{"formula": "BaCu2SnS4", "sg": "P3121", "xc": "r²SCAN", "volumetric mass density [g/cc]": 4.58, "energy above the lowest-energy combination of other phases [meV atom⁻¹]": -14, "atomisation energy per atom [eV atom⁻¹]": 4.08, "experiment": "BaCu2SnS4 (trigonal, P31): density = 4.582 g/cm³ (X-ray density from lattice parameters)"}
{"formula": "Mg3BiSb", "sg": "P3m1, trigonal", "xc": "r²SCAN", "volumetric mass density [g/cc]": 4.96, "energy above the lowest-energy combination of other phases [meV atom⁻¹]": 16, "atomisation energy per atom [eV atom⁻¹]": 2.40}